Relaxed structures from a DFT study of Be on Al's site at the As core of the 90° Shockley partial in AlAs (F-43m)

They can include metastable forms and reference structures, such as a clean host or a free molecule. Learned potentials proposed many of the starting structures, and made any amorphous part.

The defect in the dipole's cell (Al287As288Be, charge -2, net moment 1 μB), relaxed in r2SCAN:
576
Lattice="19.6482 -19.728 0.0167 22.0094 19.728 -0.0284 0 0 16.0645" pbc="T T T"
Al 22.73 -16.021 0.011
As 22.632 -13.559 0.008
Al 18.005 -12.733 0.009
As 10.99 -10.266 0.018
As 17.98 -10.268 0.008
As 24.9 -10.247 0.004
Al 20.305 -9.446 0.008
As 20.348 -6.984 0.011
As 27.234 -6.996 0.009
Al 22.672 -6.154 0.01
Al 29.549 -6.205 0.021
Al 8.61 -6.124 0.016
Al 15.72 -6.147 0.003
As 8.517 -3.667 0.018
As 15.856 -3.69 0.001
As 22.812 -3.692 0.01
As 29.607 -3.746 0.026
Al 3.81 -2.863 0.007
Al 18.22 -2.868 0.01
Al 25.148 -2.864 0.003
As 18.587 -0.425 0.005
Al 1.097 0.417 0.009
Al 7.93 0.405 0.039
Al 20.911 0.421 0.001
As 35.472 2.828 -0.005
As 21.2 2.876 0.006
Al 23.534 3.709 0.008
Al 16.687 3.76 0.006
As 30.653 6.114 0.025
As 16.752 6.201 0.01
As 23.638 6.171 0.006
Al 19.049 7.005 0.005
Al 25.97 6.984 0.011
Al 32.988 6.968 -0.004
As 12.151 9.427 -0.006
As 19.064 9.456 0.005
As 26 9.451 0.001
Al 14.454 10.224 0.014
Al 21.364 10.285 -0.003
Al 28.327 10.277 0.009
As 14.423 12.662 0.036
As 21.32 12.744 -0.013
As 28.299 12.745 -0.008
Al 16.708 13.486 -0.016
Al 23.626 13.569 -0.015
Al 31.946 -3.055 0.138
As 3.436 -0.415 0.069
Al 30.642 3.624 0.073
Al 13.973 0.617 0.258
As 32.49 -0.634 0.627
Al 11.649 0.609 1.365
As 34.765 -0.626 1.722
As 12.26 -3.575 1.86
As 10.967 2.935 1.924
As 16.972 -16.844 2.006
Al 19.284 -16.015 2.014
As 19.173 -13.556 2.015
As 26.065 -13.522 1.993
Al 14.476 -12.762 2.016
Al 21.485 -12.733 2.015
As 14.478 -10.277 2.012
As 21.456 -10.273 2.014
As 28.336 -10.271 2.003
Al 30.65 -9.508 2.016
Al 9.828 -9.402 2.032
Al 16.815 -9.446 2.018
Al 23.765 -9.439 2.016
As 30.637 -7.078 2.028
As 16.861 -6.976 2.024
As 23.8 -6.983 2.017
As 9.842 -6.907 2.021
Al 19.202 -6.157 2.02
Al 26.114 -6.167 2.016
Al 12.193 -6.06 1.953
As 5.028 -3.669 2.024
As 19.343 -3.695 2.027
As 26.223 -3.708 2.02
Al 35.146 -3.058 1.987
Al 21.691 -2.858 2.017
Al 28.545 -2.913 2.038
Al 14.705 -2.815 1.99
As 28.879 -0.455 1.986
As 22.041 -0.408 2.003
Al 17.547 0.41 2.04
Al 24.408 0.418 1.968
Al 39.315 0.428 1.96
As 4.225 2.872 1.998
As 17.768 2.871 2.014
As 24.704 2.875 2.004
Al 34.189 3.582 2.004
Al 20.074 3.705 2.017
Al 27.078 3.662 2.018
Al 6.488 3.759 1.964
Al 13.234 3.798 1.975
As 27.146 6.141 2.012
As 34.151 6.085 1.996
As 13.294 6.233 2.009
As 20.178 6.165 2.013
Al 8.714 7.019 1.961
Al 15.602 6.995 2.016
Al 22.489 6.998 2.014
Al 29.491 6.952 2.044
As 15.606 9.437 2.026
As 29.516 9.444 2.016
As 22.52 9.462 2.008
Al 17.902 10.257 2.012
Al 24.838 10.289 2.007
As 17.86 12.709 2.006
As 24.808 12.755 1.998
Al 20.147 13.55 1.995
Al 27.129 13.593 2.002
As 20.026 16.008 1.973
Al 22.313 16.848 1.975
As 21.988 19.305 1.979
Al 32.942 -6.327 2.093
Al 7.354 -2.79 2.059
As 15.271 -0.42 2.068
Al 4.642 0.425 2.053
As 31.772 2.788 2.118
As 32.906 -3.91 2.189
As 7.023 -0.341 2.179
Al 31.17 0.386 2.388
As 11.793 -0.388 3.679
Al 11.202 -2.759 3.93
As 38.113 -0.423 3.907
Al 35.716 0.397 3.867
As 20.441 -16.85 4.02
Al 22.742 -16.02 4.026
As 15.674 -13.57 4.019
As 22.631 -13.563 4.023
Al 18.001 -12.742 4.021
Al 24.93 -12.733 4.018
As 10.992 -10.278 4.032
As 17.981 -10.278 4.021
As 24.891 -10.281 4.021
Al 20.305 -9.452 4.022
Al 27.196 -9.474 4.016
Al 13.315 -9.403 4.013
As 20.351 -6.991 4.023
As 27.196 -7.036 4.027
As 13.339 -6.911 3.994
Al 29.508 -6.283 4.037
Al 22.671 -6.155 4.024
Al 15.7 -6.122 4.029
Al 8.683 -6.008 4.032
As 29.52 -3.864 4.049
As 36.273 -3.772 4.033
As 15.806 -3.656 4.04
As 22.806 -3.698 4.023
As 8.713 -3.491 4.037
Al 3.786 -2.873 4.021
Al 18.193 -2.852 4.03
Al 25.133 -2.867 4.031
As 3.441 -0.419 4.015
As 25.45 -0.417 4.005
Al 1.119 0.422 3.994
Al 14.091 0.393 4.042
Al 20.924 0.418 4.035
Al 27.799 0.369 4.034
As 28.222 2.829 4.048
As 35.441 2.848 3.995
As 14.323 2.865 3.969
As 21.214 2.874 4.019
As 7.563 3.016 3.998
Al 16.622 3.69 4.012
Al 23.549 3.703 4.015
Al 37.78 3.691 3.98
Al 9.864 3.789 3.953
As 9.857 6.233 3.964
As 16.719 6.15 4.023
As 23.652 6.172 4.015
Al 12.155 7.022 4.012
Al 19.024 6.974 4.019
Al 25.984 6.995 4.016
Al 32.988 6.954 4.013
As 19.05 9.431 4.017
As 12.148 9.456 4.021
As 26.023 9.472 4.01
Al 14.462 10.214 4.046
Al 21.351 10.27 4.014
Al 28.355 10.315 4.017
As 21.31 12.731 4.004
As 28.36 12.806 4.004
Al 16.712 13.502 4.023
Al 23.615 13.559 4.001
As 23.49 16.017 3.987
Al 18.867 16.85 3.975
As 18.578 -0.41 4.086
Al 30.627 3.601 4.134
As 30.652 6.097 4.072
As 14.442 12.644 4.083
Al 31.777 -3.034 4.193
Al 8.046 0.616 4.272
As 31.466 -0.648 4.558
Al 10.366 0.606 5.385
As 34.871 -0.481 5.945
Al 39.29 0.415 5.93
As 10.979 2.939 5.939
As 16.952 -16.854 6.019
Al 19.271 -16.027 6.027
As 19.165 -13.565 6.031
As 26.064 -13.52 6.04
Al 14.505 -12.73 6.027
Al 21.479 -12.741 6.032
As 14.49 -10.256 6.017
As 21.448 -10.281 6.032
As 28.34 -10.27 6.023
Al 30.649 -9.486 6.047
Al 9.828 -9.407 6.039
Al 16.825 -9.441 6.027
Al 23.757 -9.447 6.027
As 16.87 -6.979 6.024
As 23.786 -6.994 6.034
As 9.84 -6.911 6.036
Al 19.207 -6.16 6.03
Al 26.099 -6.184 6.038
Al 12.189 -6.062 6.022
As 5.005 -3.701 6.019
As 19.345 -3.703 6.027
As 26.194 -3.738 6.045
As 12.249 -3.573 6.024
Al 21.689 -2.867 6.032
Al 28.497 -2.914 6.044
Al 35.121 -2.949 6.037
Al 7.319 -2.808 6.028
As 28.948 -0.527 5.968
As 22.035 -0.419 6.035
Al 24.362 0.426 6.021
As 4.216 2.877 6.024
As 17.745 2.865 6.024
As 24.685 2.881 6.03
Al 13.267 3.73 5.985
Al 20.064 3.691 6.022
Al 27.047 3.693 6.034
Al 34.255 3.673 6.042
Al 6.489 3.759 6.031
As 34.191 6.148 6.02
As 13.29 6.181 6.006
As 20.173 6.155 6.025
As 27.133 6.164 6.032
Al 8.717 7.015 5.984
Al 15.592 6.978 6.034
Al 22.487 6.986 6.021
As 22.517 9.45 6.019
As 29.511 9.456 6.031
Al 17.903 10.242 6.027
Al 24.835 10.275 6.017
As 17.869 12.691 6.023
As 24.798 12.739 6.007
Al 20.149 13.555 6.011
Al 27.118 13.57 6.006
As 20.026 16.018 5.993
Al 22.315 16.856 5.994
As 22.001 19.317 5.969
As 30.641 -7.053 6.058
Al 32.944 -6.281 6.108
Al 14.665 -2.794 6.066
As 6.748 -0.409 6.103
Al 4.475 0.415 6.06
Al 17.378 0.418 6.078
Al 29.479 6.97 6.058
As 15.604 9.424 6.056
As 32.902 -3.851 6.185
As 14.991 -0.348 6.19
As 31.933 2.799 6.154
Al 32.608 0.402 6.395
As 10.221 -0.404 7.683
Al 10.837 -2.784 7.937
Al 27.834 0.387 7.941
Al 35.978 0.394 7.906
As 20.431 -16.853 8.037
Al 22.73 -16.021 8.043
As 15.678 -13.558 8.039
As 22.633 -13.559 8.04
Al 18.004 -12.734 8.041
Al 24.923 -12.695 8.034
As 17.978 -10.27 8.04
As 24.9 -10.247 8.037
Al 13.321 -9.432 8.03
Al 20.303 -9.448 8.041
Al 27.212 -9.444 8.032
As 13.366 -6.956 8.009
As 20.342 -6.987 8.044
As 27.233 -6.996 8.043
Al 22.664 -6.157 8.044
Al 8.61 -6.125 8.047
Al 15.717 -6.149 8.034
As 36.262 -3.796 8.034
As 8.517 -3.668 8.048
As 15.852 -3.692 8.031
As 22.795 -3.698 8.048
Al 3.811 -2.863 8.037
Al 18.215 -2.871 8.039
Al 25.124 -2.863 8.047
As 18.579 -0.428 8.033
As 25.463 -0.414 8.026
As 38.282 -0.435 7.982
Al 1.1 0.417 8.04
Al 20.901 0.42 8.025
As 28.216 2.842 8.033
As 35.471 2.831 8.037
As 7.628 2.881 8.012
As 21.198 2.874 8.035
As 14.404 3.014 8.02
Al 23.532 3.706 8.035
Al 37.789 3.705 8.013
Al 9.883 3.772 7.954
Al 16.689 3.757 8.036
As 9.854 6.214 7.986
As 16.754 6.199 8.042
As 23.637 6.17 8.035
Al 12.161 6.992 8.014
Al 19.051 7.003 8.035
Al 25.968 6.985 8.04
Al 32.979 6.958 8.03
As 12.153 9.428 8.025
As 19.066 9.454 8.037
As 25.999 9.452 8.032
Al 21.365 10.283 8.027
Al 28.328 10.276 8.039
As 21.321 12.743 8.019
As 28.299 12.744 8.022
Al 16.707 13.489 8.026
Al 23.627 13.568 8.016
As 23.51 16.027 8.002
Al 18.866 16.825 8.012
As 10.986 -10.273 8.051
Al 29.545 -6.199 8.067
As 29.601 -3.747 8.064
As 3.438 -0.415 8.101
Al 7.93 0.405 8.07
Al 30.619 3.59 8.121
As 30.647 6.091 8.063
Al 14.451 10.237 8.065
As 14.418 12.679 8.114
Al 31.926 -3.045 8.29
Al 13.976 0.616 8.287
As 32.452 -0.613 8.716
Al 11.651 0.608 9.395
As 34.753 -0.628 9.76
As 12.259 -3.576 9.892
As 16.977 -16.843 10.039
Al 19.288 -16.014 10.047
As 19.174 -13.556 10.047
As 26.066 -13.522 10.025
Al 14.471 -12.766 10.048
Al 21.486 -12.733 10.047
As 14.473 -10.281 10.045
As 21.454 -10.274 10.046
As 28.34 -10.271 10.034
Al 30.655 -9.505 10.047
Al 16.811 -9.449 10.05
Al 23.763 -9.441 10.049
As 23.795 -6.987 10.049
Al 12.191 -6.061 9.985
Al 14.704 -2.817 10.022
As 28.819 -0.477 9.987
Al 24.325 0.429 10.02
Al 39.333 0.431 10.001
As 4.226 2.872 10.03
As 10.968 2.934 9.956
As 17.769 2.868 10.045
As 24.685 2.88 10.045
Al 34.177 3.572 10.044
Al 20.073 3.702 10.048
Al 27.058 3.679 10.048
Al 6.489 3.759 9.996
Al 13.235 3.797 10.006
As 34.144 6.077 10.029
As 13.295 6.232 10.04
As 20.179 6.163 10.045
As 27.136 6.153 10.049
Al 8.716 7.02 9.993
Al 15.603 6.992 10.048
Al 22.489 6.998 10.044
As 29.514 9.443 10.047
As 22.521 9.461 10.038
Al 17.904 10.255 10.045
Al 24.838 10.29 10.038
As 17.864 12.705 10.042
As 24.809 12.755 10.029
Al 20.15 13.546 10.029
Al 27.13 13.594 10.032
As 20.038 16.004 10.013
Al 22.321 16.848 10.011
As 22.001 19.304 10.016
Al 9.827 -9.403 10.062
As 30.647 -7.081 10.057
As 16.855 -6.98 10.056
As 9.841 -6.907 10.053
Al 19.195 -6.161 10.053
Al 26.109 -6.173 10.051
As 5.03 -3.669 10.054
As 19.328 -3.699 10.061
As 26.221 -3.718 10.051
Al 35.072 -3.07 10.05
Al 21.671 -2.863 10.052
Al 28.551 -2.947 10.103
Al 7.356 -2.79 10.09
As 15.27 -0.422 10.1
As 21.983 -0.41 10.053
Al 4.644 0.425 10.085
Al 17.546 0.407 10.073
Al 29.486 6.951 10.072
As 15.61 9.433 10.062
Al 32.921 -6.23 10.158
As 7.024 -0.341 10.211
As 31.758 2.751 10.173
As 32.81 -3.816 10.395
Al 31.075 0.352 10.506
As 11.794 -0.388 11.711
As 38.12 -0.424 11.938
Al 35.729 0.401 11.881
Al 24.932 -12.734 12.049
Al 27.198 -9.475 12.046
Al 13.314 -9.403 12.045
As 13.337 -6.912 12.026
Al 25.122 -2.879 12.05
Al 11.202 -2.759 11.962
As 3.447 -0.42 12.049
As 25.404 -0.421 12.036
Al 1.127 0.423 12.03
Al 27.726 0.391 11.965
As 14.323 2.864 12.001
As 35.449 2.851 12.024
As 7.563 3.015 12.03
Al 16.623 3.686 12.044
Al 37.786 3.695 12.011
Al 9.865 3.788 11.985
As 9.857 6.232 11.995
Al 12.155 7.022 12.043
Al 32.986 6.955 12.044
As 19.053 9.428 12.049
As 26.022 9.477 12.045
Al 21.353 10.268 12.046
Al 28.354 10.319 12.048
As 21.314 12.728 12.037
As 28.36 12.808 12.035
Al 23.618 13.558 12.034
As 23.498 16.016 12.021
Al 18.865 16.847 12.005
As 20.443 -16.85 12.053
Al 22.744 -16.02 12.058
As 15.675 -13.568 12.051
As 22.632 -13.563 12.055
Al 18.002 -12.741 12.053
As 10.99 -10.277 12.064
As 17.98 -10.277 12.053
As 24.893 -10.283 12.052
Al 20.304 -9.453 12.054
As 20.347 -6.993 12.055
As 27.203 -7.039 12.054
Al 29.516 -6.276 12.059
Al 22.666 -6.159 12.054
Al 15.698 -6.123 12.062
Al 8.683 -6.007 12.064
As 29.638 -3.876 12.059
As 36.274 -3.771 12.06
As 15.801 -3.657 12.074
As 22.795 -3.701 12.054
As 8.713 -3.49 12.07
Al 3.792 -2.873 12.054
Al 18.187 -2.854 12.067
As 18.562 -0.41 12.13
Al 14.091 0.392 12.075
Al 20.901 0.422 12.088
As 28.21 2.834 12.074
As 21.206 2.877 12.058
Al 23.538 3.713 12.052
As 16.722 6.144 12.053
As 30.646 6.102 12.103
As 23.647 6.179 12.051
Al 19.025 6.972 12.051
Al 25.979 7.003 12.052
As 12.149 9.454 12.052
Al 14.46 10.223 12.074
As 14.436 12.651 12.108
Al 16.706 13.505 12.054
Al 30.621 3.61 12.164
Be 31.675 -3.063 12.294
Al 8.046 0.616 12.305
As 31.227 -0.776 12.773
Al 10.366 0.605 13.417
As 28.932 -0.628 13.829
As 34.828 -0.486 13.926
As 16.955 -16.853 14.049
As 14.491 -10.254 14.05
Al 28.514 -3.051 14.012
Al 35.058 -2.966 14.03
Al 39.293 0.417 13.958
As 10.978 2.938 13.972
Al 13.266 3.73 14.018
As 13.289 6.181 14.038
As 34.194 6.152 14.05
Al 8.717 7.014 14.015
As 17.872 12.689 14.049
As 24.799 12.74 14.042
Al 20.151 13.553 14.04
Al 27.119 13.571 14.039
As 20.035 16.016 14.016
Al 22.321 16.857 14.025
As 22.003 19.317 14.001
Al 19.274 -16.026 14.059
As 19.165 -13.564 14.063
As 26.064 -13.521 14.072
Al 14.507 -12.728 14.059
Al 21.48 -12.742 14.064
As 21.447 -10.282 14.064
As 28.34 -10.272 14.055
Al 23.756 -9.452 14.058
Al 30.65 -9.488 14.078
Al 9.828 -9.404 14.071
Al 16.826 -9.44 14.06
As 30.643 -7.06 14.083
As 16.871 -6.977 14.057
As 23.782 -6.999 14.064
As 9.84 -6.909 14.069
Al 19.208 -6.159 14.063
Al 26.097 -6.203 14.061
Al 32.933 -6.237 14.116
Al 12.189 -6.061 14.055
As 26.186 -3.756 14.061
As 32.822 -3.814 14.071
As 5.007 -3.701 14.054
As 19.347 -3.701 14.062
As 12.248 -3.573 14.057
Al 21.691 -2.865 14.066
Al 7.32 -2.808 14.061
Al 14.664 -2.794 14.101
As 6.75 -0.409 14.136
As 22.041 -0.416 14.076
Al 4.477 0.415 14.095
Al 17.371 0.419 14.121
Al 24.367 0.433 14.061
As 4.217 2.877 14.057
As 17.743 2.866 14.06
As 24.682 2.887 14.064
Al 20.06 3.694 14.06
Al 27.041 3.696 14.061
Al 34.263 3.678 14.068
Al 6.489 3.759 14.064
As 20.171 6.157 14.06
As 27.133 6.166 14.064
Al 15.593 6.973 14.062
Al 22.485 6.99 14.058
Al 29.476 6.981 14.088
As 15.607 9.416 14.075
As 22.517 9.453 14.054
As 29.51 9.464 14.062
Al 17.904 10.241 14.056
Al 24.835 10.277 14.053
As 14.985 -0.347 14.226
As 31.938 2.81 14.174
Al 32.578 0.405 14.41
As 10.222 -0.404 15.716
Al 35.95 0.386 15.899
As 13.368 -6.953 16.041
As 36.26 -3.797 16.017
Al 10.837 -2.784 15.971
As 25.577 -0.416 16.007
As 38.262 -0.435 15.997
Al 27.978 0.394 15.97
As 28.249 2.85 16.043
As 7.627 2.88 16.045
Al 37.79 3.704 16.042
Al 9.883 3.771 15.987
As 9.853 6.213 16.019
Al 12.159 6.991 16.048
As 23.509 16.028 16.035
Al 18.863 16.826 16.022
As 20.431 -16.853 16.07
As 15.679 -13.558 16.07
Al 24.923 -12.695 16.066
Al 13.324 -9.428 16.063
Al 27.212 -9.445 16.062
As 14.403 3.015 16.053
